First-principles data

crystal; system; theory; remark; result
clean C54-TiSi₂(001) slab; "C atom (bonded to 3 H and C; 3.2 Å above the adsorbate-free surface's top heavy atom; one of 5 alike) of intact adsorbed W(NtBu)2(NMe2)2, adsorbed at an areal density of 0.64/nm²"; RPBE ΔSCF on r2SCAN+rVV10 geometries; "not checked against measurements; the thin slab distorts; the surface is metastable, as it has a lower form; partly dissociated, with a bond stretched by over 18%; a bond of the surface opens"; core-level C 1s binding-energy shift (relative to C bonded to 3 H and C in gaseous W(NtBu)2(NMe2)2, after adding the adsorbate-free surface's work function) -1.68 eV
formation of [Hg(SO₄)(OH)(H₂O)₂]⁻ from [Hg(SO₄)(H₂O)₅] in aqueous solution with release of 2 H₂O and one H⁺; ligand, in any protonation state: sulfate; ωB97M-V/SMD//B3LYP-D4 with 12 explicit outer waters; "this method missed its lab check; the method's mean absolute error on like measurements is 1.6 log units"; "negative base-10 logarithm of the acid dissociation constant at 25 °C 6.2; standard reaction free energy ΔG° at 25 °C 35.1 kJ mol⁻¹"